{"compound": "Mg2Si2AsP3", "space_group": "C2, monoclinic", "method": "PBEsol", "remark": "doubtful", "low-frequency dielectric constant": 11.7}
{"compound": "InGa3AlBP6", "space_group": "P1, triclinic", "method": "PBEsol", "remark": "doubtful", "low-frequency dielectric constant": 12.8}
{"compound": "SnGe5N8", "space_group": "Pm, monoclinic", "method": "PBEsol", "low-frequency dielectric constant": 11.8}
{"compound": "rock-salt RbH", "method": "PBEsol", "low-frequency dielectric constant": 8.4}
{"compound": "HfZrTi2O8", "space_group": "Pm, monoclinic", "method": "PBEsol", "low-frequency dielectric constant": 15.7}
{"compound": "InAlN2", "space_group": "P3m1, trigonal", "method": "r2SCAN", "low-frequency dielectric constant": 10.1}
{"compound": "Na2BiSbO4", "space_group": "C2", "method": "PBE", "remark": "doubtful", "low-frequency dielectric constant": 18.6}
{"compound": "CaF2", "space_group": "P42/mnm", "experimental value": "CaF2 (fluorite, Fm-3m): static permittivity 6.79 (at radio frequency)", "method": "PBE", "low-frequency dielectric constant": 6.7}